First-principles data

compound & space group & functional & net moment [μB/atom] \\
\hline
GaPtSr & Pnma, no. 62 & DFT (r2SCAN) & 0.00 \\
As2TeSe2 & P1 & r²SCAN+D4 & 0.00 \\